{"compound": "V2BeSi3", "space_group": "C2221", "system": "(130) surface", "method": "r2SCAN meta-GGA", "surface energy σ [J/m2]": 2.14}
{"compound": "(100) Mg2InSbTe2 surface", "space_group": "Pmn21", "method": "r²SCAN+rVV10", "surface energy σ [J/m2]": 0.51}
{"compound": "TiV11Ga3Si", "space_group": "Cm", "system": "(110) surface", "method": "DFT (PBEsol)", "surface energy σ [J/m2]": 2.46}
{"compound": "(211) chalcopyrite-type zinc germanium phosphide surface", "method": "r2SCAN meta-GGA", "surface energy σ [J/m2]": 0.97}
{"compound": "(001) Rb2Zn2Sb2I surface", "space_group": "I4/mmm", "method": "r2SCAN meta-GGA", "surface energy σ [J/m2]": 0.26}
{"compound": "(100) Ca6FeN5 surface", "space_group": "C2", "method": "r2SCAN meta-GGA", "surface energy σ [J/m2]": 0.67}
{"compound": "Zr3TiO8", "space_group": "I-42m", "system": "(105) surface", "method": "r²SCAN+rVV10", "surface energy σ [J/m2]": 1.69}
{"compound": "(01-12) Ba2PtIn2BiAs2 surface", "space_group": "P3m1", "method": "r²SCAN+rVV10", "surface energy σ [J/m2]": 0.72}
{"compound": "Si16BC14N", "space_group": "P1", "system": "(-121) surface", "method": "r2SCAN meta-GGA", "remark": "may be polar", "surface energy σ [J/m2]": 3.05}
{"compound": "(31-1) Cd2SbAs3 surface", "space_group": "C2", "method": "r²SCAN+rVV10", "surface energy σ [J/m2]": 0.63}
{"compound": "CsTiWO4(AsO4)", "space_group": "P3", "system": "(01-13) surface", "method": "r2SCAN meta-GGA", "remark": "perhaps lowered by a distortion", "surface energy σ [J/m2]": 0.41}
{"compound": "(30-1) Cd2Ge2AsP3 surface", "space_group": "C2", "method": "r2SCAN meta-GGA", "surface energy σ [J/m2]": 0.70}